Calculated properties

With r2SCAN meta-GGA, we obtain for HfSiS in P4/nmm a real part of the dielectric function at 633 nm of 8.4 and an ε2 at 633 nm of 12.